| formula | space group | case | method | result |
|---|---|---|---|---|
| Hf2GeSiO8 | Pm | - | HSE06@PBE | calculated lowest direct bandgap 4.465 eV |
| rhombohedral Ni4PtFe3 | R-3m, rhombohedral | (0001) biaxial strain, ε = +1.5% | DFT-PBEsol | net magnetic moment μ 1.37 μB/atom |